Calculated properties

Q: What does PBEsol give for rhombohedral AlAu [R-3m, no. 166]?
A: The bulk modulus B0 is 117 GPa.

Q: What does PBEsol+D3(BJ) give for CaF2 [Fm-3m]?
A: The bulk modulus B0 is 96 GPa.
When it is measured, the bulk modulus is 81 GPa (fluorite, isothermal, diamond anvil cell XRD).

Task: estimate the PBE result for Ba2AlNbO6 [P4/mmm].
Answer: bulk modulus B0 151 GPa

Task: estimate the PBEsol result for tetragonal Ni2Fe [I4/mmm, no. 139].
Answer: bulk modulus B0 213 GPa

Q: What does PET-OMat-S (machine-learned potential) give for monoclinic Sb2GaP2As [Cm, no. 8]?
A: The bulk modulus B0 is 19 GPa.

Task: estimate the PBEsol result for cubic perovskite cesium tin bromide.
Answer: bulk modulus B0 22 GPa

Task: estimate the PET-OMat-S (machine-learned potential) result for orthorhombic Ni7PtCo2Fe2 [Pmm2, no. 25].
Answer: bulk modulus B0 191 GPa

Q: What does SevenNet-l3i5+D3(BJ) (machine-learned potential) give for tetragonal Zr3SrBa2O9 [P4/mmm, no. 123]?
A: The bulk modulus B0 is 154 GPa.

Q: What does PET-OMAD-S (machine-learned potential) give for orthorhombic Te2MoO9 [Cmmm, no. 65]?
A: The bulk modulus B0 is 130 GPa.

Q: What does MACE-MPA-0 (machine-learned potential) give for monoclinic SnCr3O8 [C2/m, no. 12]?
A: The bulk modulus B0 is 175 GPa.

Q: What does PET-OMat-S (machine-learned potential) give for WO3 [P4/nmm] (remark: doubtful)?
A: The bulk modulus B0 is 215 GPa.
In experiments on WO3 (P21/c), the bulk modulus is 27 GPa.

Q: What does PBE give for cubic AlInO3 [Pm-3m, no. 221] (lattice parameters set to YAlO3 values)?
A: The bulk modulus B0 is 180 GPa.